DFT results

scalar-relativistic MP2 run on pair of neutral Ge and Ta atoms in vacuum, zero of energy at infinitely separated atoms, lowest electronic state obtained (remark: not checked against measurements; lacks spin-orbit coupling, which matters here) finished: interaction energy (1.6 Å apart) = 9.686 eV, interaction energy (1.8 Å apart) = 1.449 eV, interaction energy (2 Å apart) = -1.873 eV, interaction energy (2.2 Å apart) = -2.997 eV
r²SCAN run on low-density amorphous InGaZnO4 (5.53 g/cm³), O atom (bonded to 1 In, 2 Ga and 1 Zn; 3.68 Å from the defect) at interstitial H (charge -1; as a hydroxyl; nearest metals Ga at 2.4 Å, Ga at 2.5 Å, Zn at 2.5 Å, Zn at 2.7 Å and In at 2.9 Å) (remark: not checked against measurements; a learned potential made the glass; metals trap two of the electrons, and in HSE06 such forms are almost never as stable as charge +1; includes a lasting rearrangement of the glass; without the cell's charged background, about 0.2 eV higher per unit of positive charge; with the core hole its sign may differ) finished: initial-state O 1s binding-energy shift (relative to its element's mean in the defect-free film) = 0.57 eV, initial-state O 1s binding-energy shift (relative to the same atom without the defect) = -0.08 eV
r²SCAN run on Ag-doped Σ3 (111)[1-10] symmetric tilt grain boundary of fcc Cu, Cu-site substitution, d = 2.1 Å from the GB plane, GB area per solute 0.66 nm² (remark: this method missed its lab check) finished: segregation energy from a substitutional site in bulk Cu (negative if bound) = 0.01 eV
GGA-PBEsol run on tetragonal ZrO2:Zn,W (P42/nmc, 3.12% Zn and 3.12% W relative to all cations), relaxed lattice parameters and positions (zero stress), one Zr30ZnWO64 SQS, no configurational averaging (remark: the same calculation in r2SCAN+rVV10 missed its lab check) finished: mean static permittivity (at fixed strain) = 53.0, lowest principal static permittivity (at fixed strain) = 20.7, middle principal static permittivity (at fixed strain) = 67.7, highest principal static permittivity (at fixed strain) = 70.7
optB88-vdW//rev-vdW-DF2 run on reaction MoH2(EtCp)2(g) + 7 N2H4(g) → Mo(s) + 14 HCN(g) + 17 H2(g) (remark: this method missed its lab check, putting depositions too far uphill) finished: electronic reaction energy = 16.23 eV, reaction free energy with each gas at 1 bar (200 °C) = -3.72 eV, reaction free energy with each gas at 1 bar (300 °C) = -6.94 eV, reaction free energy with each gas at 1 bar (400 °C) = -10.21 eV
r²SCAN run on cubic Y2O3 (Ia-3, cubic), substitutional Al on the Y site complexed with substitutional Si on the Y site (Al_Y–Si_Y), charge -1, C1 symmetry, local vibrational mode: the 5th highest of 5 found about its light atoms, mostly of atoms other than the defect's Si and Al (remark: its lab check passed, but had no case like this; the structure may be metastable in r2SCAN; may lie within the host's longitudinal optical band) finished: harmonic wavenumber = 630 cm-1
r2SCAN+rVV10 run on clean W(110), reaction SiMe3(NEt2) → SiMe3* + NEt2* (SiMe3(NEt2) = (diethylamino)trimethylsilane), slab cell with a surface area of 1.13 nm² (remark: this method missed its lab check on barriers) finished: activation barrier (from the adsorbed state) = 0.65 eV, transition-state energy (relative to the separated reactants) = -0.53 eV
HISS run on self-trapped holes (a peroxide at charge +2) in amorphous Ga2O3, on atoms within a few Å of an O site at the top of the valence band, originally bonded to Ga at 1.84 Å, Ga at 1.90 Å (remark: a learned potential made the glass; not checked against measurements, and a related check on crystals missed; one site in one model; includes a lasting rearrangement of the glass) finished: transition level below conduction band (+2/0) = 2.86 eV, transition level above valence band (+2/0) = 1.62 eV
GGA-PBEsol run on polar orthorhombic (Pca21) ZrO2 with Sc on 6.25% of the cation sites and compensating vacancies on 1.56% of the O sites, ε = -3% (biaxial), (001) film, Zr30Sc2O63 SQS supercell, uniform P reversal, oxygen moving across the cation planes via a Pbcm structure (remark: not checked against measurements) finished: switching barrier = 98.5 meV per formula unit, energy of the reversed state relative to the start, with the dopants left in place = 1.4 meV per formula unit, spontaneous polarization (half the charge switched along c) = 64.8 μC/cm²
rev-vdW-DF2 run on reaction C2H2* → 2 CH* on N-terminated ε-TaN(10-11) (remark: a much lower path may exist) finished: C-C distance in the transition state (breaking bond) = 2.51 Å, magnitude of the transition state's imaginary frequency (rigid slab) = 144 cm-1, net Bader charge on the adsorbate in the transition state = -0.88 e, zero-point correction to the forward barrier = -0.06 eV
ωB97M-V/C-PCM//B3LYP-D4 with no outer waters run on [Fe(NH3)3(H2O)3]^2+ + NH3 <=> [Fe(NH3)4(H2O)2]^2+ + H2O (aqueous) (remark: the same calculation in ωB97M-V/SMD missed its lab check; a species may have a lower form) finished: log10 of the binding constant at 25 °C = 2.7
r2SCAN-D4/SMD//B3LYP-D4 with 12 explicit outer waters run on [Fe(H2O)6]³⁺ + CH3O3S⁻ ⇌ [Fe(CH3O3S)(H2O)5]²⁺ + H2O in water, ligand, in any protonation state: methanesulfonate (remark: the same calculation in ωB97M-V/SMD missed its lab check; the method's mean absolute error on like measurements is 1.9 log units) finished: log10 of the binding constant at 25 °C = 2.4
HSE06 on r2SCAN+rVV10 geometries run on wurtzite-structure ZnO with 8.33% of its cation sites occupied by Mg, fully relaxed, one Zn44Mg4O48 SQS, uniform switching through the layered hexagonal (P6_3/mmc) structure finished: theoretical band gap (at the transition state) = 2.8 eV
CCSD(T)//ωB97X-D3(BJ) run on gaseous MgH(OEt), name: ethoxohydridomagnesium (remark: not checked against measurements) finished: vertical ionization energy = 9.63 eV, adiabatic ionization energy = 9.14 eV, adiabatic electron affinity = 0.21 eV, anion vertical detachment energy = 0.80 eV
r2SCAN with HSE06 band edges run on tetragonal PbTiO3 (P4mm, tetragonal), substitutional Mg on the Ti site (Mg_Ti), chemical potentials referenced to the elemental phases (remark: not checked against measurements) finished: formation energy with Fermi level in mid gap = 2.88 eV, most stable charge with Fermi level in mid gap = -2 e
RPBE on r2SCAN geometries run on Al-Sc compound Al3Sc (Pm-3m, cubic), substitutional Ru on the Al site (Ru_Al), chemical potentials bounded by the elemental phases or spontaneous vacancy formation, competing compounds not considered (remark: not checked against measurements) finished: solution energy (Al-rich, Ru from bulk Ru) = -0.51 eV, solution energy (Sc-rich, Ru from bulk Ru) = -1.09 eV
PBEsol on rescaled r2SCAN geometries run on Nb (Im-3m, cubic), freestanding 0.83-nm-diameter nanowire oriented along the [110] direction, periodic cell containing 14 atoms (remark: this method missed its lab check on elements' work functions) finished: work function = 3.52 eV
rev-vdW-DF2 run on clean Ru(0001), ordered monolayer of the carboxylic acid C11H5F17O2 (R-COOH → RCOO* + ½ H2, R = 1H,1H,2H,2H-perfluorodecyl) (remark: this kind of calculation missed its lab check) finished: packing density with the lowest energy per molecule (out of 2.27, 2.65 and 3.17) = 2.65 molecules/nm²
HSE06 on r2SCAN geometries run on In-Ga-Zn oxide (amorphous, 3:1:1 metal atomic ratio), O atom (bonded to 3 In and 1 Ga; 2.87 Å from the defect) at an O vacancy holding one H (charge -1; as H on metal; the missing O was bonded to 3 In; nearest metals In at 1.8 Å, In at 1.9 Å, In at 2.1 Å, Ga at 3.5 Å and In at 3.7 Å) (remark: such values missed their lab check; a learned potential made the glass; it may ionize in a larger cell; metals trap two of the electrons, and in HSE06 such forms are almost never as stable as charge +1) finished: quadrupole coupling C_Q of ¹⁷O = 2.25 MHz
HSE06 + Boltzmann transport with a constant mean free path run on PtSbS (P213, cubic), cell and coordinates from the r²SCAN meta-GGA (remark: not checked against measurements) finished: transverse orbital magnetoresistance Δρ/ρ (averaged over three axes, with field times mean free path at 100 T nm) = 1.7 %, transverse orbital magnetoresistance Δρ/ρ (averaged over three axes, with field times mean free path at 1000 T nm) = 67 %, longitudinal orbital magnetoresistance Δρ/ρ (averaged over three axes, with field times mean free path at 100 T nm) = 0.48 %, longitudinal orbital magnetoresistance Δρ/ρ (averaged over three axes, with field times mean free path at 1000 T nm) = 13 %
B2GP-PLYP-D3(BJ)//ωB97X-D3(BJ) run on reaction BF(NH2)(g) + e⁻ → BF⁺(g) + NH2⁻(g) + e⁻ (remark: not checked against measurements) finished: thermochemical threshold energy at 0 K = 13.67 eV
r2SCAN with semicore states run on In-Ga-Zn oxide (amorphous, 1:4:1 metal atomic ratio), O atom (bonded to 2 In and 1 Ga at 1.85 to 2.14 Å), defect-free, melt-quenched sample 2 (remark: such values missed their lab check; a learned potential made the glass) finished: quadrupole coupling C_Q of ¹⁷O = 5.24 MHz
rev-vdW-DF2 with HSE06 band edges run on α-TeO2 (P41212), N on O's site, with the pure elements as reservoirs (remark: not checked against measurements) finished: formation energy with Fermi level in mid gap = 3.66 eV, most stable charge with Fermi level in mid gap = -1 e
r2SCAN+rVV10 run on GaN (wurtzite), Ca content 8.33% and Ta content 4.17% of cation sites, relaxed lattice parameters and positions (zero stress), one Ga42Ca4Ta2N48 SQS, no configurational averaging finished: volume per cation site = 23.73 Å³, c/a ratio = 1.611, mean internal parameter u = 0.3791